DFT results

* CdGaSbSe(112̄0) surface (R3m), 6.5 Å thick film: DFT (r2SCAN) electron affinity 4.2 eV